Formula & Space group & Functional & Result \\
\hline
zircon-type CrGdO4 & - & HSE & calculated E_g^dir 1.82 eV \\
Pb21V7O27(PO4)7Te & R3 & HSE & calculated E_g^dir 3.32 eV \\
Ca3BaN2F2 & P2/c & HSE & calculated E_g^dir 3.04 eV; calculated electronic band gap E_g with SOC included 2.89 eV; calculated density 3.88 g/cm3; energy above the convex hull of competing phases 37 meV/atom \\
SnBeCuLiS4 & Pc & HSE & calculated E_g^dir 2.65 eV; calculated density 3.55 g/cm3 \\
HgAg2GeTe4 & I-4 & HSE & calculated E_g^dir 0.55 eV; calculated electronic band gap E_g with SOC included 0.28 eV \\
Al2V4O9 & P-3c1 & HSE & calculated E_g^dir 2.22 eV \\
TiVO3(PO4) & P4/n & HSE & calculated E_g^dir 1.96 eV; calculated density 2.95 g/cm3; energy above the convex hull of competing phases 46 meV/atom \\
ScRbTe2O8 & P2/c & HSE & calculated E_g^dir 3.27 eV \\